First-principles data

Compound  Space group  Theory  Formation energy with respect to competing phases [meV per atom]  Density of states at the Fermi level [per eV per atom]
ZrNbSi  I4/mmm  r2SCAN  6  0.45